In2Al2P3As in Cm, no. 8, Sn on the As site, 1 of 4 replaced | DSH | theoretical widest gap near the Fermi level: 0.702 eV | theoretical gap between filled and empty levels: 0.000 eV
Pd2Te2SeS, B on the Se site in a sheet, 1 of 4 replaced | DFT (LDA) (remark: doubtful: it includes the strain energy of another functional's geometry) | substitution energy: 2.66 eV
SrMoNiP2 in I-4m2, no. 119, neutral C at an interstitial site, relative to the pure elements, supercell of 25 atoms | r2SCAN+rVV10+SOC (remark: doubtful: it includes the strain energy of another functional's geometry) | formation energy: 1.05 eV
Cd2Hg2SeTe3 in Pm, no. 6, Mn on the Cd site (next to 1 Se and 3 Te), 1 of 8 replaced | DFT (PBEsol) (remark: doubtful: the moment doesn't fit the electron count, so bands are partly filled on this k-mesh) | theoretical gap between filled and empty levels: 0.000 eV
V2PdAuNi8 in P-4m2 | vdW-DF3-opt2 (remark: doubtful: the average over energy may be far from the value at the Fermi level itself, and can even change the other way) | density of states within about 0.4 eV of the Fermi level: 1.056 states/eV per atom
Ti4CrCN4 in C2/m, no. 12, neutral Ti vacancy defect (next to 1 C and 5 N), relative to the pure elements, supercell of 30 atoms | hybrid DFT (HSE06) (remark: not the ground state; doubtful: it includes the strain energy of another functional's geometry) | formation energy: 3.95 eV
(1 0 0)-oriented Y2GaSi2 surface in Immm, no. 71, 4.0 Å thick film | hybrid DFT (HSE06) | work function: 3.34 eV
macedonite (PTO) | DFT (r2SCAN) (remark: doubtful: it relaxed to a cell whose proportions differ from the given one's by over 8%) | median energy of the optical transitions: 6.482 eV